Computed values

* Ti (space group P6/mmm), (0001) surface, 13.2 Å film: GGA-PBE density of electronic states g(E) within roughly 0.2 eV on either side of the Fermi level 1.345 states/eV per atom
* (100)-oriented PtPdSi2 surface (space group #31), 7.1 Å thin film: GGA-PBEsol density of electronic states g(E) within roughly 0.2 eV on either side of the Fermi level 0.382 states/eV per atom